Computed values

LiBaInBi2 (I-4m2) | r²SCAN | enthalpy of formation: -0.73 eV atom⁻¹